Simulation summary

hexagonal VSn (P6/mmm, no. 191), (10-11) face, 7.6 Å film; HSE06 hybrid DFT; density of states within about 0.2 eV of the Fermi level: 0.430 states/eV per atom
rhombohedral CdIn4As4Se (R3m, no. 160); HSEsol; calculated widest gap near the Fermi level: 0.289 eV; calculated gap between filled and empty levels: 0.289 eV